Li2AgAs (space group P63/mmc) was studied in DFT-PBEsol, where its bulk modulus B_0 equals 51 GPa.
Within DFT-PBEsol, CdHgZnSe3 (space group Cm) is found to have a bulk modulus B_0 of 55 GPa.
ReSn2S2Se4 (space group P3m1) was studied in r²SCAN+rVV10, where its bulk modulus B_0 equals 31 GPa.
PdRhIn2 (space group Fm-3m) was studied in DFT-r2SCAN, where its bulk modulus B_0 equals 152 GPa.
distrontium germanide (space group Fm-3m) was studied in PET-OMat-S (machine-learned potential), where its bulk modulus B_0 equals 27 GPa.
LiScNiSi (space group F-43m) was studied in PET-OMat-S (machine-learned potential), where its bulk modulus B_0 equals 115 GPa.
Within DFT-PBEsol, BaRhNiGa2 (space group I-4m2) is found to have a bulk modulus B_0 of 60 GPa.
Rb2K2Na4SeS3 (space group I4mm) was studied in DFT-PBEsol, where its bulk modulus B_0 equals 24 GPa.